rhombohedral VS2H (#160)
functional: B1WC
computed minimum vertical band gap: 3.074 eV

tetragonal carbon dioxide (#136)
functional: evGW0@r2SCAN
computed minimum vertical band gap: 11.57 eV

HfRe2S3Se2Te (Cm), -1.6% biaxial strain in the (001) plane
functional: HSE06
computed minimum vertical band gap: 1.506 eV

monoclinic Mg2Pd2TeSeO12 (#5)
functional: HSE06
computed minimum vertical band gap: 3.619 eV

Li2SiTe3 (P31m)
functional: HSE06
computed minimum vertical band gap: 0.694 eV

C2H5N7O4 (P21/c), at 0.5 GPa
functional: DD-PBE0
computed minimum vertical band gap: 4.649 eV

monoclinic PbGe3SSe3 (#8)
functional: PBEsol
computed minimum vertical band gap: 0.230 eV

triclinic ordered Zn0.2Cd0.8S0.8Se0.2 (#1), -0.5% uniaxial strain along [010]
functional: r²SCAN
computed minimum vertical band gap: 1.549 eV